Calculated properties

Task: estimate the r2SCAN meta-GGA result for an ordered substitutional alloy with S occupying 1/16 of the Cu sites in Cu (copper) [Fm-3m, #225] (Cu15S (neutral, Im-3m), loaded in tension along [110] with the transverse and shear stresses relaxed).
Answer: true tensile stress (at 1% tensile strain) 1.15 GPa, true tensile stress (at 2.5% tensile strain) 2.45 GPa, true tensile stress (at 5% tensile strain) 3.79 GPa, true tensile stress (at 6.2% tensile strain) 4.10 GPa, true tensile stress (at 7.5% tensile strain) 4.30 GPa and true tensile stress (at 8.8% tensile strain) 4.26 GPa